KAg3Br6 (space group Cmmm) by r2SCAN+rVV10 => average Bader volume of K 21.9 Å³, average Bader volume of Ag 20.4 Å³, average Bader volume of Br 34.3 Å³
C4H2OS4 (space group P2_1/c) by r2SCAN+rVV10 => average Bader volume of C 9.0 Å³, average Bader volume of H 5.3 Å³, average Bader volume of O 17.5 Å³, average Bader volume of S 23.8 Å³
Sc8Rh (space group I4/mmm) by DFT-r2SCAN => average Bader volume of Sc 19.8 Å³, average Bader volume of Rh 37.5 Å³
LaIr2In5 (space group Immm) by DFT-r2SCAN => average Bader volume of La 24.3 Å³, average Bader volume of Ir 25.7 Å³, average Bader volume of In 21.0 Å³
Ho2Zn17 (space group P63/mmc) by DFT-r2SCAN => average Bader volume of Ho 17.2 Å³, average Bader volume of Zn 15.1 Å³
LaRh4B4 (space group P4_2/n) by DFT-r2SCAN => average Bader volume of La 19.6 Å³, average Bader volume of Rh 15.7 Å³, average Bader volume of B 8.2 Å³
NiFe3V2(PO4)6 (space group P1) by r2SCAN+U => average Bader volume of Ni 8.7 Å³, average Bader volume of Fe 7.6 Å³, average Bader volume of V 8.2 Å³, average Bader volume of P 2.8 Å³, average Bader volume of O 14.7 Å³
Hf2In3 (space group Fdd2) by DFT-r2SCAN => average Bader volume of Hf 18.1 Å³, average Bader volume of In 24.2 Å³
Ti6MoFe5 (space group Cmmm) by DFT-r2SCAN => average Bader volume of Ti 10.2 Å³, average Bader volume of Mo 20.0 Å³, average Bader volume of Fe 16.9 Å³
Ru2WAl (space group P4/mmm) by DFT-r2SCAN => average Bader volume of Ru 18.5 Å³, average Bader volume of W 13.8 Å³, average Bader volume of Al 5.0 Å³
LaPt3Ga5 (space group Pnma) by DFT-r2SCAN => average Bader volume of La 21.3 Å³, average Bader volume of Pt 23.2 Å³, average Bader volume of Ga 13.8 Å³
Ni8Al2Si (space group C2/m) by DFT-r2SCAN => average Bader volume of Ni 12.3 Å³, average Bader volume of Al 5.2 Å³, average Bader volume of Si 11.1 Å³
WNi2Zn (space group P4/mmm) by DFT-r2SCAN => average Bader volume of W 14.2 Å³, average Bader volume of Ni 11.8 Å³, average Bader volume of Zn 11.3 Å³
NaCr2CmO8 (space group I-4m2) by DFT-r2SCAN => average Bader volume of Na 8.0 Å³, average Bader volume of Cr 7.0 Å³, average Bader volume of Cm 16.5 Å³, average Bader volume of O 15.8 Å³
SrRh12B6 (space group R-3m) by DFT-r2SCAN => average Bader volume of Sr 17.6 Å³, average Bader volume of Rh 14.8 Å³, average Bader volume of B 7.5 Å³
La3Zn2In (space group P4/mmm) by DFT-r2SCAN => average Bader volume of La 26.0 Å³, average Bader volume of Zn 27.1 Å³, average Bader volume of In 35.4 Å³
CaNi4Ge2 (space group P42/mnm) by DFT-r2SCAN => average Bader volume of Ca 12.2 Å³, average Bader volume of Ni 13.0 Å³, average Bader volume of Ge 16.6 Å³
Fr2MoF5 (space group P4/mmm) by r2SCAN+U => average Bader volume of Fr 39.3 Å³, average Bader volume of Mo 12.4 Å³, average Bader volume of F 16.1 Å³
BiMgF5 (space group Immm) by DFT-r2SCAN => average Bader volume of Bi 18.2 Å³, average Bader volume of Mg 4.4 Å³, average Bader volume of F 16.8 Å³
Mg4Pt2GaSi (space group P-6m2) by DFT-r2SCAN => average Bader volume of Mg 6.3 Å³, average Bader volume of Pt 36.9 Å³, average Bader volume of Ga 18.6 Å³, average Bader volume of Si 20.5 Å³
Na2SnGeBr6 (space group R3) by r2SCAN+rVV10 => average Bader volume of Na 9.6 Å³, average Bader volume of Sn 25.7 Å³, average Bader volume of Ge 20.0 Å³, average Bader volume of Br 41.1 Å³
K5Ti2S6 (space group C2/c) by r2SCAN+rVV10 => average Bader volume of K 22.7 Å³, average Bader volume of Ti 10.8 Å³, average Bader volume of S 40.4 Å³
shandite-type Rh3Pb2Se2 by DFT-r2SCAN => average Bader volume of Rh 17.2 Å³, average Bader volume of Pb 21.9 Å³, average Bader volume of Se 22.5 Å³
CoMnO4 (space group P-1) by r2SCAN+U => average Bader volume of Co 6.6 Å³, average Bader volume of Mn 6.5 Å³, average Bader volume of O 10.1 Å³
YbNiCu4 (space group F-43m) by DFT-r2SCAN => average Bader volume of Yb 14.0 Å³, average Bader volume of Ni 15.4 Å³, average Bader volume of Cu 13.2 Å³
Mg3MnS4 (space group P2/c) by DFT-r2SCAN => average Bader volume of Mg 5.6 Å³, average Bader volume of Mn 11.4 Å³, average Bader volume of S 28.1 Å³
NiIn2S4 (space group Imma) by DFT-r2SCAN => average Bader volume of Ni 10.8 Å³, average Bader volume of In 17.2 Å³, average Bader volume of S 25.3 Å³
Pd2AuSb (space group P4/mmm) by DFT-r2SCAN => average Bader volume of Pd 16.4 Å³, average Bader volume of Au 19.0 Å³, average Bader volume of Sb 18.1 Å³
Sc4NiCu2Ag (space group R-3m) by DFT-r2SCAN => average Bader volume of Sc 11.5 Å³, average Bader volume of Ni 23.2 Å³, average Bader volume of Cu 21.8 Å³, average Bader volume of Ag 25.7 Å³
C17H15N3 (space group P-1) by r2SCAN+rVV10 => average Bader volume of C 9.3 Å³, average Bader volume of H 6.6 Å³, average Bader volume of N 16.7 Å³
K4BaP2S8 (space group Ibam) by r2SCAN+rVV10 => average Bader volume of K 21.8 Å³, average Bader volume of Ba 26.0 Å³, average Bader volume of P 10.0 Å³, average Bader volume of S 32.9 Å³
Hf2C (space group Fd-3m) by DFT-r2SCAN => average Bader volume of Hf 17.5 Å³, average Bader volume of C 14.3 Å³